Simulation summary

With r2SCAN meta-GGA, we obtain for the (001) surface of K2ZrSi3O9·H2O (space group P212121) (ending in H over H, O, half a plane of O, Si, half a plane of O, KO and KO, from the bulk band edges) a valence band maximum below the vacuum level of 8.32 eV.
Calculations on CaSr4O5(310) (space group I4/m) (CaSr4O5 termination above CaSr4O5, from the bulk band edges) with HSE06 hybrid DFT yield a valence band maximum below the vacuum level of 4.64 eV.
Calculations on Y2Se2S(011) (space group Immm) (Se termination above Y, from the bulk band edges) with r2SCAN+rVV10 yield a valence band maximum below the vacuum level of 5.94 eV.
Calculations on Mg5TeSe4(001) (space group I-4m2) (half a layer of Mg termination above Se, Mg, Se, Mg, Se, Mg and Se, from the bulk band edges) with HSE06 hybrid DFT yield a valence band maximum below the vacuum level of 5.77 eV.
Calculations on yttrium thiophosphate(101) (space group I41/acd) (3 S termination above Y2S2 and 2 S, from the bulk band edges) with HSE06 hybrid DFT yield a valence band maximum below the vacuum level of 6.66 eV.
With r2SCAN+rVV10, we obtain for the (111) surface of Ag3TaTe4 (space group P-43m) (ending in Ta over 4 Te, from the bulk band edges) a valence band maximum below the vacuum level of 4.56 eV.
Measurements on SiC (cubic, F-43m) find an ionisation energy of 7 eV (photoemission threshold). With HSE06 hybrid DFT, we obtain for silicon carbide(10-12) (space group P63mc) (C (out of Si2C) termination above Si, C (out of SiC), Si, C (out of SiC2), C (out of SiC), half a layer of Si, Si, SiC, Si, 2 C, C (out of SiC), Si2C, Si, Si, C, 2 C, SiC, 2 Si, Si and C, from the bulk band edges) a valence band maximum below the vacuum level of 6.50 eV.
With r2SCAN+rVV10, we obtain for Sn2Zn2SbAs3(001) (space group C2) (half a layer of Sb termination above Zn, from the bulk band edges) a valence band maximum below the vacuum level of 4.41 eV.
With HSE06 hybrid DFT, we obtain for hexaindium heptasulfide(10-2) (space group P21/m) (In termination above 2 S, from the bulk band edges) a valence band maximum below the vacuum level of 5.23 eV.
Calculations on AlIn3As4(100) (space group P-43m) (half a layer of In termination above 2 As, from the bulk band edges) with r2SCAN+rVV10 yield a valence band maximum below the vacuum level of 4.89 eV.
Calculations on the (11-1) surface of Zn2Si2AsP3 (space group C2) (ending in ZnP over SiP, from the bulk band edges) with HSE06 hybrid DFT yield a valence band maximum below the vacuum level of 5.72 eV.
With r2SCAN meta-GGA, we obtain for half-Heusler SnAuSc(311) (half a layer of Au termination above Sn, from the bulk band edges) a valence band maximum below the vacuum level of 4.23 eV.
Calculations on the (100) surface of BaMoO4 (space group I41/amd) (ending in O over BaMoO2, from the bulk band edges) with r2SCAN meta-GGA yield a valence band maximum below the vacuum level of 7.68 eV.
With r2SCAN meta-GGA, we obtain for the (010) surface of LiTa3O8 (space group C2/c) (ending in 2 O over 2 O and Ta, from the bulk band edges) a valence band maximum below the vacuum level of 8.13 eV.
Calculations on Zr(C2O4)(OH)2(11-1) (space group C2/c) (H termination above O, from the bulk band edges) with HSE06 hybrid DFT yield a valence band maximum below the vacuum level of 8.30 eV.
Calculations on chromium pentafluoride(110) (space group Pbcm) (F termination above 2 F, from the bulk band edges) with HSE06 hybrid DFT yield a valence band maximum below the vacuum level of 10.98 eV.
Calculations on the (100) surface of orthorhombic Y2W3O12 (space group Pbcn) (ending in O over O and WO, from the bulk band edges) with HSE06 hybrid DFT yield a valence band maximum below the vacuum level of 9.27 eV.
With HSE06 hybrid DFT, we obtain for hexagonal GST-147(0001) (Te termination above Sb, Te and Ge, from the bulk band edges) a valence band maximum below the vacuum level of 4.64 eV.
Calculations on NbScMg2O6(11-20) (space group R3) (O termination above O and O, from the bulk band edges) with HSE06 hybrid DFT yield a valence band maximum below the vacuum level of 8.10 eV.
With HSE06 hybrid DFT, we obtain for the (001) surface of BiSe2 (space group C2/m) (ending in Se over Bi, from the bulk band edges) a valence band maximum below the vacuum level of 5.10 eV.
With HSE06 hybrid DFT, we obtain for the (010) surface of MnGa2F6 (space group C2/c) (ending in 2 F over 2 F, from the bulk band edges) a valence band maximum below the vacuum level of 9.27 eV.
Calculations on NaRbS(001) (space group P4/nmm) (Rb termination above S, from the bulk band edges) with HSE06 hybrid DFT yield a valence band maximum below the vacuum level of 3.41 eV.
Calculations on iridium diphosphide(001) (space group P21/c) (P termination above P and Ir, from the bulk band edges) with r2SCAN meta-GGA yield a valence band maximum below the vacuum level of 5.41 eV.
With r2SCAN+U, we obtain for Fe11O12(010) (space group P-1) (O termination above Fe4O3, from the bulk band edges) a valence band maximum below the vacuum level of 4.32 eV.